Within SevenNet-0 (machine-learned potential), AlBN2(11-20) surface [R3m] (thickness t = 8.5 Å) is found to have a surface energy of 1.04 J/m². MoP(11-20) surface [P-6m2] (thickness t = 14.6 Å) was studied in PET-OMAD-S (machine-learned potential), where its surface energy equals 2.53 J/m².